| Crystal | Space group | System | Functional | Calculated energy band gap [eV] |
|---|---|---|---|---|
| Nb3C2 | R-3c | (0001) surface, 7.5 Å film | HSE06 | 0.00 |